DFT results

| Formula | Symmetry | Functional | Remark | Energy relative to the composition-weighted average of PbSe and CdSe in their Fm-3m forms [meV atom⁻¹] |
|---|---|---|---|---|
| Cd3PbSe4 | Pm-3m, #221 | optB88-vdW | doubtful: the cell and its end members may not have kept one structure | 44.24 |
| CdPbSe2 | P4/mmm, #123 | LDA | doubtful: it includes the strain energy of another functional's geometry | 54.98 |